Computed values

Task: estimate the HSE06 result for NaLi2LaP2 (P-3m1, no. 164).
Answer: volume per atom 19 Å³ per atom